Crystal; Case; Theory; ε(+/0) − E_v [eV]; E_c − ε(+/0) [eV]; ε(0/2-) − E_v [eV]; E_c − ε(0/2-) [eV]
K2NiF4-type Ba2SnO4; interstitial O (O_i); HSE; 0.80; 3.57; 2.82; 1.56